We ran r2SCAN on orthorhombic YMnRu (Imma, orthorhombic) (remark: metallic, and in good metals electrons carry most of the heat) and found that its B/G ratio is 3.29, its longitudinal elastic wave velocity (v_l) is 4.58 km/s, its S-wave velocity V_S is 2.13 km/s, its mean sound velocity v_m is 2.40 km/s, its Debye temperature (Θ_D) is 272 K and its κ_ph,min is 0.71 W/m·K.

When triclinic Ba7Ag(BO3)6 (P-1, triclinic) is calculated with r2SCAN, the B/G ratio is 2.39, the longitudinal elastic wave velocity (v_l) is 4.40 km/s, the S-wave velocity V_S is 2.28 km/s, the mean sound velocity v_m is 2.56 km/s, the Debye temperature (Θ_D) is 308 K and the κ_ph,min is 0.82 W/m·K.

When tetragonal MnNi2Pd (P4/mmm, tetragonal) is calculated with r2SCAN (remark: metallic, and in good metals electrons carry most of the heat), the B/G ratio is 2.04, the longitudinal elastic wave velocity (v_l) is 5.62 km/s, the S-wave velocity V_S is 3.06 km/s, the mean sound velocity v_m is 3.41 km/s, the Debye temperature (Θ_D) is 438 K and the κ_ph,min is 1.2 W/m·K.

We ran r2SCAN on cubic YbMgNiH4 (P213, cubic) and found that its B/G ratio is 1.59, its longitudinal elastic wave velocity (v_l) is 4.08 km/s, its S-wave velocity V_S is 2.39 km/s, its mean sound velocity v_m is 2.65 km/s, its Debye temperature (Θ_D) is 362 K and its κ_ph,min is 1.0 W/m·K.

When monoclinic Ba6SeS3Br2 (C2/m, monoclinic) is calculated with r2SCAN+rVV10 (remark: metallic, and in good metals electrons carry most of the heat), the B/G ratio is 1.90, the longitudinal elastic wave velocity (v_l) is 3.83 km/s, the S-wave velocity V_S is 2.13 km/s, the mean sound velocity v_m is 2.37 km/s, the Debye temperature (Θ_D) is 218 K and the κ_ph,min is 0.43 W/m·K.

We ran r2SCAN on tetragonal Ti4Nb2In2C (I4/mmm, tetragonal) (remark: metallic, and in good metals electrons carry most of the heat) and found that its B/G ratio is 2.01, its longitudinal elastic wave velocity (v_l) is 5.97 km/s, its S-wave velocity V_S is 3.26 km/s, its mean sound velocity v_m is 3.64 km/s, its Debye temperature (Θ_D) is 424 K and its κ_ph,min is 1.1 W/m·K.

We ran r2SCAN on ThP4O12 (P-1) and found that its B/G ratio is 1.38, its longitudinal elastic wave velocity (v_l) is 4.95 km/s, its S-wave velocity V_S is 3.01 km/s, its mean sound velocity v_m is 3.32 km/s, its Debye temperature (Θ_D) is 416 K and its κ_ph,min is 1.1 W/m·K.

When tetragonal YRhAu2 (P4/mmm, tetragonal) is calculated with r2SCAN (remark: metallic, and in good metals electrons carry most of the heat), the B/G ratio is 3.01, the longitudinal elastic wave velocity (v_l) is 3.90 km/s, the S-wave velocity V_S is 1.87 km/s, the mean sound velocity v_m is 2.11 km/s, the Debye temperature (Θ_D) is 239 K and the κ_ph,min is 0.62 W/m·K.

When tetragonal HfPt6Al (P4/mmm, tetragonal) is calculated with r2SCAN (remark: metallic, and in good metals electrons carry most of the heat), the B/G ratio is 2.55, the longitudinal elastic wave velocity (v_l) is 4.50 km/s, the S-wave velocity V_S is 2.29 km/s, the mean sound velocity v_m is 2.56 km/s, the Debye temperature (Θ_D) is 306 K and the κ_ph,min is 0.82 W/m·K.

We ran r2SCAN+U on triclinic CoMn2Ti3(PO4)6 (P1, triclinic) and found that its B/G ratio is 2.23, its longitudinal elastic wave velocity (v_l) is 7.92 km/s, its S-wave velocity V_S is 4.20 km/s, its mean sound velocity v_m is 4.69 km/s, its Debye temperature (Θ_D) is 604 K and its κ_ph,min is 1.7 W/m·K.

We ran r2SCAN on LaMoON2 (P21/c) (remark: metallic, and in good metals electrons carry most of the heat) and found that its B/G ratio is 2.10, its longitudinal elastic wave velocity (v_l) is 6.79 km/s, its S-wave velocity V_S is 3.67 km/s, its mean sound velocity v_m is 4.09 km/s, its Debye temperature (Θ_D) is 522 K and its κ_ph,min is 1.4 W/m·K.

We ran r2SCAN on orthorhombic SmCrB4 (Pbam, orthorhombic) (remark: metallic, and in good metals electrons carry most of the heat) and found that its B/G ratio is 0.99, its longitudinal elastic wave velocity (v_l) is 8.37 km/s, its S-wave velocity V_S is 5.50 km/s, its mean sound velocity v_m is 6.02 km/s, its Debye temperature (Θ_D) is 826 K and its κ_ph,min is 2.3 W/m·K.

We ran r2SCAN on monoclinic La6O5N (C2/m, monoclinic) (remark: metallic, and in good metals electrons carry most of the heat) and found that its B/G ratio is 2.00, its longitudinal elastic wave velocity (v_l) is 5.46 km/s, its S-wave velocity V_S is 2.99 km/s, its mean sound velocity v_m is 3.33 km/s, its Debye temperature (Θ_D) is 384 K and its κ_ph,min is 0.95 W/m·K.

When LaAg4Au (F-43m) is calculated with r2SCAN (remark: metallic, and in good metals electrons carry most of the heat), the B/G ratio is 4.08, the longitudinal elastic wave velocity (v_l) is 3.43 km/s, the S-wave velocity V_S is 1.48 km/s, the mean sound velocity v_m is 1.67 km/s, the Debye temperature (Θ_D) is 182 K and the κ_ph,min is 0.48 W/m·K.

We ran r2SCAN on rhombohedral CaSc2TiO6 (R3, rhombohedral) and found that its B/G ratio is 2.25, its longitudinal elastic wave velocity (v_l) is 8.44 km/s, its S-wave velocity V_S is 4.46 km/s, its mean sound velocity v_m is 4.99 km/s, its Debye temperature (Θ_D) is 651 K and its κ_ph,min is 1.9 W/m·K.

When monoclinic CaAu2Sn3 (C2/m, monoclinic) is calculated with r2SCAN (remark: metallic, and in good metals electrons carry most of the heat), the B/G ratio is 3.22, the longitudinal elastic wave velocity (v_l) is 3.09 km/s, the S-wave velocity V_S is 1.45 km/s, the mean sound velocity v_m is 1.63 km/s, the Debye temperature (Θ_D) is 167 K and the κ_ph,min is 0.40 W/m·K.

We ran r2SCAN on rhombohedral Y3MgN (R-3c, rhombohedral) (remark: metallic, and in good metals electrons carry most of the heat) and found that its B/G ratio is 1.40, its longitudinal elastic wave velocity (v_l) is 5.69 km/s, its S-wave velocity V_S is 3.44 km/s, its mean sound velocity v_m is 3.80 km/s, its Debye temperature (Θ_D) is 397 K and its κ_ph,min is 0.86 W/m·K.

When monoclinic La4Rh4O11 (Pm, monoclinic) is calculated with r2SCAN, the B/G ratio is 2.79, the longitudinal elastic wave velocity (v_l) is 5.73 km/s, the S-wave velocity V_S is 2.82 km/s, the mean sound velocity v_m is 3.17 km/s, the Debye temperature (Θ_D) is 401 K and the κ_ph,min is 1.1 W/m·K.

We ran r2SCAN+rVV10 on C20H16N4O16Pr2 (P-1) and found that its B/G ratio is 2.71, its longitudinal elastic wave velocity (v_l) is 4.85 km/s, its S-wave velocity V_S is 2.42 km/s, its mean sound velocity v_m is 2.71 km/s, its Debye temperature (Θ_D) is 375 K and its κ_ph,min is 1.2 W/m·K.

When orthorhombic Nb5Ru (Cmmm, orthorhombic) is calculated with r2SCAN (remark: metallic, and in good metals electrons carry most of the heat), the B/G ratio is 2.73, the longitudinal elastic wave velocity (v_l) is 5.74 km/s, the S-wave velocity V_S is 2.85 km/s, the mean sound velocity v_m is 3.19 km/s, the Debye temperature (Θ_D) is 369 K and the κ_ph,min is 0.96 W/m·K.

When cubic HfTaMoRh (F-43m, cubic) is calculated with r2SCAN (remark: metallic, and in good metals electrons carry most of the heat), the B/G ratio is 2.16, the longitudinal elastic wave velocity (v_l) is 5.04 km/s, the S-wave velocity V_S is 2.70 km/s, the mean sound velocity v_m is 3.02 km/s, the Debye temperature (Θ_D) is 351 K and the κ_ph,min is 0.89 W/m·K.

We ran r2SCAN on tetragonal ScNb2Ga4 (I4/mmm, tetragonal) (remark: metallic, and in good metals electrons carry most of the heat) and found that its B/G ratio is 1.69, its longitudinal elastic wave velocity (v_l) is 5.76 km/s, its S-wave velocity V_S is 3.31 km/s, its mean sound velocity v_m is 3.68 km/s, its Debye temperature (Θ_D) is 424 K and its κ_ph,min is 1.0 W/m·K.

When orthorhombic La2Au5Al5 (Pmmm, orthorhombic) is calculated with r2SCAN (remark: metallic, and in good metals electrons carry most of the heat), the B/G ratio is 2.10, the longitudinal elastic wave velocity (v_l) is 4.30 km/s, the S-wave velocity V_S is 2.32 km/s, the mean sound velocity v_m is 2.59 km/s, the Debye temperature (Θ_D) is 285 K and the κ_ph,min is 0.68 W/m·K.

When CoGa2Al6 (Immm) is calculated with r2SCAN (remark: metallic, and in good metals electrons carry most of the heat), the B/G ratio is 1.84, the longitudinal elastic wave velocity (v_l) is 6.27 km/s, the S-wave velocity V_S is 3.52 km/s, the mean sound velocity v_m is 3.92 km/s, the Debye temperature (Θ_D) is 454 K and the κ_ph,min is 1.1 W/m·K.

When orthorhombic YCuGa4 (Cmcm, orthorhombic) is calculated with r2SCAN (remark: metallic, and in good metals electrons carry most of the heat), the B/G ratio is 2.52, the longitudinal elastic wave velocity (v_l) is 4.38 km/s, the S-wave velocity V_S is 2.23 km/s, the mean sound velocity v_m is 2.50 km/s, the Debye temperature (Θ_D) is 288 K and the κ_ph,min is 0.73 W/m·K.

When hexagonal Zr4BiSbP2 (P-6m2, hexagonal) is calculated with r2SCAN (remark: metallic, and in good metals electrons carry most of the heat), the B/G ratio is 1.67, the longitudinal elastic wave velocity (v_l) is 5.37 km/s, the S-wave velocity V_S is 3.10 km/s, the mean sound velocity v_m is 3.44 km/s, the Debye temperature (Θ_D) is 368 K and the κ_ph,min is 0.83 W/m·K.

When monoclinic BiGaTe (Pm, monoclinic) is calculated with r2SCAN+rVV10, the B/G ratio is 1.93, the longitudinal elastic wave velocity (v_l) is 2.41 km/s, the S-wave velocity V_S is 1.34 km/s, the mean sound velocity v_m is 1.49 km/s, the Debye temperature (Θ_D) is 136 K and the κ_ph,min is 0.27 W/m·K.

When triclinic TlHfPS5 (P-1, triclinic) is calculated with r2SCAN+rVV10, the B/G ratio is 1.89, the longitudinal elastic wave velocity (v_l) is 2.64 km/s, the S-wave velocity V_S is 1.47 km/s, the mean sound velocity v_m is 1.64 km/s, the Debye temperature (Θ_D) is 167 K and the κ_ph,min is 0.36 W/m·K.

When cubic CoRhZnAl (F-43m, cubic) is calculated with r2SCAN (remark: metallic, and in good metals electrons carry most of the heat), the B/G ratio is 1.82, the longitudinal elastic wave velocity (v_l) is 5.92 km/s, the S-wave velocity V_S is 3.33 km/s, the mean sound velocity v_m is 3.71 km/s, the Debye temperature (Θ_D) is 474 K and the κ_ph,min is 1.3 W/m·K.

When tetragonal Nb4Mn5Al (P4/mmm, tetragonal) is calculated with r2SCAN (remark: metallic, and in good metals electrons carry most of the heat), the B/G ratio is 2.05, the longitudinal elastic wave velocity (v_l) is 6.09 km/s, the S-wave velocity V_S is 3.31 km/s, the mean sound velocity v_m is 3.69 km/s, the Debye temperature (Θ_D) is 449 K and the κ_ph,min is 1.2 W/m·K.

We ran r2SCAN on rhombohedral LaRh4O8 (R-3m, rhombohedral) (remark: metallic, and in good metals electrons carry most of the heat) and found that its B/G ratio is 2.04, its longitudinal elastic wave velocity (v_l) is 5.57 km/s, its S-wave velocity V_S is 3.03 km/s, its mean sound velocity v_m is 3.38 km/s, its Debye temperature (Θ_D) is 421 K and its κ_ph,min is 1.1 W/m·K.

When BaLa4Cr4TiO15 (Cmmm) is calculated with r2SCAN+U, the B/G ratio is 1.68, the longitudinal elastic wave velocity (v_l) is 7.23 km/s, the S-wave velocity V_S is 4.17 km/s, the mean sound velocity v_m is 4.63 km/s, the Debye temperature (Θ_D) is 604 K and the κ_ph,min is 1.7 W/m·K.